Computed values

crystal & space group & case & method & remark & result \\
\hline
Al5P2As2Sb & Imm2 & - & GGA-PBEsol & without LO-TO splitting & maximum zone-center phonon frequency (no LO-TO splitting) 424 cm⁻¹ \\
tetragonal LuNiSiN & P4/nmm & - & GGA-PBEsol & - & mean density of states in a window of roughly ±0.2 eV centred on E$_{F}$ 0.301 states/eV per atom; arithmetic mean of the Voigt and Reuss shear moduli 79.34 GPa; Young's modulus (Voigt–Reuss–Hill average) 206.0 GPa; C$_{11}$ 210.1 GPa; C$_{12}$ 142.7 GPa; C$_{13}$ 125.8 GPa \\
tetragonal Hf$_{3}$SiO$_{8}$ & I$\bar{4}$2m & - & DFT-LDA & - & theoretical electronic band gap 4.5 eV \\
triclinic PdSe$_{2}$Br$_{2}$Cl$_{4}$ & P$\bar{1}$ & external pressure of 6 GPa & r2SCAN+D3(BJ) & doubtful: the cells may differ in a second way, such as a distortion that only some of them made, so their differences needn't come from the stated change & lowest zone-centre optic mode frequency (negative when imaginary) 59.43 cm⁻¹ \\
tetragonal Al$_{3}$BN$_{2}$P$_{2}$ & P$\bar{4}$m2 & - & GGA-PBEsol & - & bulk modulus B$_{0}$ 152 GPa \\
rhombohedral CsAlC$_{2}$S$_{6}$ & R$\bar{3}$ & - & r²SCAN & - & low-frequency dielectric constant 10 \\
tetragonal LiSr$_{2}$NS & P4/mmm & - & GGA-PBEsol & - & bulk modulus B$_{0}$ 57 GPa \\
orthorhombic MgTiN$_{2}$ & Pmmn & - & HSE & - & theoretical electronic band gap 1.9 eV \\
tetragonal AgGa$_{3}$ & P4/mmm & - & PET-OMat-S (machine-learned potential) & - & C$_{11}$ 56.76 GPa; C$_{12}$ 61.49 GPa; C$_{13}$ 41.46 GPa; C$_{33}$ 63.68 GPa; C$_{44}$ -7.23 GPa \\
hexagonal Mg$_{4}$IrCuGe$_{2}$ & P$\bar{6}$m2 & - & GGA-PBEsol & without LO-TO splitting & maximum zone-center phonon frequency (no LO-TO splitting) 324 cm⁻¹ \\
tetragonal CaPt$_{2}$BP & I4mm & - & HSE & - & formation enthalpy -0.7 eV/atom \\
monoclinic CaN$_{6}$ & P2$_{1}$/m & - & HSE & - & highest zone-center phonon frequency of the computed cell 2323 cm⁻¹ \\
cubic NbNiCuAl & F$\bar{4}$3m & at the lattice parameters of ZrNiCuAl & SCAN & - & mean density of states in a window of roughly ±0.2 eV centred on E$_{F}$ 0.529 states/eV per atom; average Fermi velocity 3.882 10⁵ m/s; highest spin magnetic moment among all atomic sites 0.000 μB \\
Na2Ga2OSe3 & C2 & -1% uniaxial strain along [010] & HISS+SOC & - & theoretical electronic band gap 3.2 eV \\
hexagonal BaPt$_{3}$Ga$_{2}$ & P6/mmm & - & OFR2 & - & cell volume per atom 19 Å³ per atom \\
In2Ga3P4Sb & R3m & -1.6% biaxial strain in the (0001) plane & SOGGA & without LO-TO splitting & maximum zone-center phonon frequency (no LO-TO splitting) 372 cm⁻¹ \\